Calculated properties

| compound | symmetry | case | functional | remark | result |
|---|---|---|---|---|---|
| Sc3As2Te | I4/mmm, No. 139 | - | DFT-r2SCAN | - | lattice constant a 3.985 Å; cell length c 16.80 Å |
| Al2CuPd6(001) surface | Fmmm, No. 69 | 18.2 Å film | DFT (LDA) | - | electronic density of states near the Fermi level (within about 0.2 eV) 0.310 states/eV per atom |
| In2Sc3Se6 | C2/m, No. 12 | - | DFT-HSE06 | doubtful: it includes the strain energy of another functional's geometry | enthalpy of formation -1.4 eV per atom |
| AuLaO(101) surface | P4/nmm, No. 129 | 10.6 Å film | AM05 | - | E_vac − E_VBM 3.8 eV |
| FeMnAs | P-62m, No. 189 | substitutional Ge impurity at the As site (Ge(As)) (next to 6 Fe and 3 Mn), 1 in 9 | DFT-r2SCAN | - | substitution energy E_sub 0.1 eV |
| Ga2NAs | R3m | neutral N vacancy, 28-atom cell | DFT (LDA) | doubtful | electronic density of states near the Fermi level (within about 0.4 eV) 0.173 states/eV per atom |
| ZnTi2Sb3 | P-4m2, No. 115 | substitutional Cd impurity at the Zn site (Cd(Zn)), 1 in 4 | DFT-PBEsol | - | electronic density of states near the Fermi level (within about 0.4 eV) 0.645 states/eV per atom |
| HfCaO3 | R-3, No. 148 | - | DFT-PBEsol | - | calculated band gap 5.0 eV |
| Ta5Mo | Cmmm | - | DFT-PBEsol | - | electronic density of states near the Fermi level (within about 0.2 eV) 1.109 states/eV per atom; Hill-averaged shear modulus GH 65.97 GPa; Young's modulus E in the Hill approximation 179.8 GPa; Poisson's ratio (Hill) 0.363; longitudinal acoustic velocity (polycrystalline average) 4.362 km s⁻¹; polycrystalline transverse sound velocity 2.025 km s⁻¹ |
| Ru3ZrHf2Ge2Si | Amm2, No. 38 | - | DFT-HSE06 | doubtful: the cell and its end members may not have kept one structure | mixing energy relative to Hf3Ru3Ge2Si and Zr3Ru3Ge2Si in the P-62m structure -0.186 meV per atom |
| MnTi2Ba3O9 | P-3m1, No. 164 | neutral Li interstitial defect (Li(i)), 45-atom cell | PBEsol+U | - | net spin magnetic moment per cell 10 μB; highest spin magnetic moment among all atomic sites 3.753 μB |
| Ba3Al2GeSi | Imm2 | (100) surface, 10.7 Å film | PET-MAD-S 1.6 (machine-learned potential) | - | surface energy σ 0.8 J m-2 |
| Ti2V2O7 | C2/m, No. 12 | substitutional Nb impurity at the Ti site (Nb(Ti)), 1 in 6 | r²SCAN0 | - | calculated maximum gap around the Fermi energy 1.887 eV; net spin magnetic moment per cell 13 μB; highest spin magnetic moment among all atomic sites 2.009 μB |
| MgZnSe2 | Pna21 | - | DFT-HSE06 | - | volume 25 Å3/atom |
| Cu2RhFe | I-4m2, No. 119 | - | MACE-MPA-0 (machine-learned potential) | - | c44 85.44 GPa; Poisson's ratio (Hill) 0.343; longitudinal acoustic velocity (polycrystalline average) 5.186 km s⁻¹; polycrystalline transverse sound velocity 2.538 km s⁻¹; Debye characteristic temperature from elastic data 363.5 K |
| Pt9Cu2In | P4/mmm | neutral Pt vacancy (site 3 of 4), 24-atom cell | vdW-DF3-opt1 | - | electronic density of states near the Fermi level (within about 0.4 eV) 0.881 states/eV per atom |
| stannite-type HgCu2GeTe4(100) surface | - | 6.1 Å film | SevenNet-l3i5 (machine-learned potential) | - | surface energy σ 0.3 J m-2 |
| Pt2S2SeTe | Cm | neutral Se vacancy (site 1 of 2), 36-atom cell, from the pure elements | MS-PBEl | doubtful: it includes the strain energy of another functional's geometry | defect formation enthalpy ΔHf 1.6 eV |
| ordered Si0.5Ge0.125Sn0.375 | P3m1, No. 156 | - | DFT-PBEsol | - | electronic density of states near the Fermi level (within about 0.4 eV) 0.110 states/eV per atom |
| CoFe3Nb2 | R-3m, No. 166 | substitutional Ru impurity at the Fe site (Ru(Fe)), 1 in 12 | vdW-DF2 | - | electronic density of states near the Fermi level (within about 0.4 eV) 1.286 states/eV per atom; spin polarization around the Fermi energy -0.26 %; net spin magnetic moment per cell 11.89 μB; highest spin magnetic moment among all atomic sites 1.245 μB |
| GaMoO4F | P4/nmm | - | DFT-HSE06 | - | calculated band gap 4.5 eV |
| YNi4Ga6 | P-6m2 | - | HISS | - | electronic density of states near the Fermi level (within about 0.4 eV) 0.272 states/eV per atom |
| TaTiNb5V5 | P2/m | - | optPBE-vdW | - | enthalpy of formation 0.1 eV per atom |
| Hf2InN | P63/mmc | Zr substituting for Hf, 1 in 16 | DFT-r2SCAN | - | substitution energy E_sub -0.2 eV |